DFT results

According to DFT-PBE, Ge<sub>3</sub>N<sub>2</sub>P<sub>2</sub> (space group Pm) (-1% isotropic strain within the (001) plane) has a density of states within about 0.4 eV of the Fermi level of 0.123 states/eV per atom and a mean in-plane stress, positive in tension of -1.901 GPa. According to LAK, MnFe<sub>2</sub>Pt<sub>3</sub>Ni<sub>6</sub> (space group Pmm2) has a density of states within about 0.4 eV of the Fermi level of 0.422 states/eV per atom, a spin polarisation near the Fermi level of -36.47 % and a largest spin moment on one atom of 3.838 μB. According to DFT-r2SCAN, WCuAl<sub>10</sub> (space group R-3) has a density of states within about 0.4 eV of the Fermi level of 0.454 states/eV per atom. At the DFT (LDA) level, PbTiCl<sub>6</sub> (space group Pmma) shows a density of states within about 0.4 eV of the Fermi level of 0.645 states/eV per atom, a spin polarisation near the Fermi level of 15.74 % and a largest spin moment on one atom of 0.231 μB. According to r²SCAN+rVV10, Ga<sub>3</sub>B<sub>3</sub>N<sub>5</sub>As (space group P3m1) has a density of states within about 0.4 eV of the Fermi level of 0.098 states/eV per atom. At the DFT-PBEsol level, PdCu<sub>7</sub>In<sub>4</sub> (space group P-3m1) shows a density of states within about 0.4 eV of the Fermi level of 0.230 states/eV per atom. At the DFT (LDA) level, Hg<sub>4</sub>Ga<sub>4</sub>SSe<sub>7</sub> (space group P3m1) (at the lattice parameters of In<sub>4</sub>Ga<sub>4</sub>SSe<sub>7</sub>) shows a density of states within about 0.4 eV of the Fermi level of 0.432 states/eV per atom. At the DFT-PBEsol level, Li<sub>4</sub>TaIr<sub>3</sub>O<sub>8</sub> (space group R-3m) (remark: doubtful) shows a density of states within about 0.4 eV of the Fermi level of 0.362 states/eV per atom and a largest spin moment on one atom of 0.443 μB. At the DFT (LDA) level, PdCo (space group R-3m) (remark: not the ground state) shows a density of states within about 0.4 eV of the Fermi level of 1.658 states/eV per atom and a largest spin moment on one atom of 1.835 μB. In the lab, PdCo (phase not stated) shows an ordered moment of 2 μB (for Co, neutron diffraction). According to DFT-PBEsol, RhCoCu4Al6 (space group P2/m) has a density of states within about 0.4 eV of the Fermi level of 0.343 states/eV per atom. According to DFT (LDA), ThCr2Si2-type BaCo<sub>2</sub>As<sub>2</sub> (spins antiparallel between neighbouring (110) planes) has a density of states within about 0.4 eV of the Fermi level of 0.867 states/eV per atom and a largest spin moment on one atom of 0.282 μB. According to DFT-PBE, Sn<sub>7</sub>Ge<sub>3</sub>C<sub>2</sub> (space group P3m1) has a density of states within about 0.4 eV of the Fermi level of 0.285 states/eV per atom. At the DFT-PBE level, W<sub>3</sub>MoGeSi<sub>7</sub> (space group Amm2) (+3% isotropic strain within the (010) plane) shows a density of states within about 0.4 eV of the Fermi level of 0.206 states/eV per atom, an energy relative to the unstrained cell of 34.32 meV/atom and a mean in-plane stress, positive in tension of 12.37 GPa. At the DFT-PBE level, Fe<sub>3</sub>AlH (space group Pm-3m) (treated as non-magnetic) shows a density of states within about 0.4 eV of the Fermi level of 1.712 states/eV per atom. According to vdW-DF-C09, eta-Fe<sub>5</sub>Si<sub>3</sub> has a density of states within about 0.4 eV of the Fermi level of 0.870 states/eV per atom, a spin polarisation near the Fermi level of -38.39 % and a largest spin moment on one atom of 1.698 μB. Measurements on Fe5Si3 (P63/mcm) find an ordered moment of 1.05 μB (Mn5Si3 type, for Fe, one of two inequivalent Fe sites). At the r²SCAN+SOC level, Hf<sub>3</sub>AlC<sub>2</sub> (space group P6<sub>3</sub>/mmc) (at the lattice parameters of Ti<sub>3</sub>AlC<sub>2</sub>) shows a density of states within about 0.4 eV of the Fermi level of 0.239 states/eV per atom. According to DFT-PBE, LiLaVO4 (space group P4/nmm) (spins ferromagnetic) (remark: doubtful) has a density of states within about 0.4 eV of the Fermi level of 0.400 states/eV per atom and a spin polarisation near the Fermi level of 80.07 %. At the DFT-PBEsol level, HfZr3W2N6 (space group P-3m1) shows a density of states within about 0.4 eV of the Fermi level of 0.390 states/eV per atom. At the LDA (VWN) level, Li<sub>2</sub>Sn<sub>5</sub> (space group P4/mbm) (remark: doubtful: the k-mesh, or the interpolation on it, may be too coarse) shows a density of states within about 0.4 eV of the Fermi level of 0.345 states/eV per atom. According to DFT-PBEsol, Fe<sub>3</sub>C<sub>2</sub>Ge (space group P6<sub>3</sub>/mmc) (at the lattice parameters of Ti<sub>3</sub>C<sub>2</sub>Ge) has a density of states within about 0.4 eV of the Fermi level of 0.852 states/eV per atom, a spin polarisation near the Fermi level of -34.94 % and a largest spin moment on one atom of 1.774 μB. According to DFT-PBEsol, Co<sub>3</sub>Ni<sub>3</sub>Sn<sub>4</sub>S<sub>4</sub> (space group Cm) has a density of states within about 0.4 eV of the Fermi level of 0.631 states/eV per atom. According to SCAN, SnSi11 (space group P3m1) has a density of states within about 0.4 eV of the Fermi level of 0.062 states/eV per atom. According to DFT-PBEsol, Zn<sub>3</sub>Al<sub>2</sub>Ge<sub>3</sub>N<sub>8</sub> (space group Pm) (uniaxially strained by -1.6% along [100]) has a density of states within about 0.4 eV of the Fermi level of 0.142 states/eV per atom, an energy relative to the unstrained cell of 1.701 meV/atom and a uniaxial stress, positive in tension of -2.584 GPa. At the DFT-PBE level, HfZr<sub>6</sub>TiN<sub>8</sub> (space group P2/m) shows a density of states within about 0.4 eV of the Fermi level of 0.333 states/eV per atom.